Task: estimate the ωB97M-V//ωB97X-D3(BJ) result for an intermediate of the gas-phase ligand exchange Ir(acac)(CO)2 + SiH3N(CH3)2 → Ir(N(CH3)2)(CO)2 + SiH3OC(CH3)(CHC(CH3)(O)) (singlet, with both the old and the new bonds; acac: acetylacetonate) (remark: not checked against measurements).
Answer: relative enthalpy at 298 K (vs. separated reactants) 4.5 kJ mol⁻¹

Q: What does r2SCAN meta-GGA give for H interstitial in amorphous InGaZnO$_{4}$ (cooling rate 270 K/ps) (-1 charge state, H–In bond lengths 1.90 Å and 1.93 Å, shortest H···O distance 2.42 Å) (remark: a learned potential made the glass; this method's wavenumbers just missed their lab check)?
A: The ω$_{max}$ of H (harmonic) is 1384 1/cm and the q$_{Bader}$(H) is -0.42 e.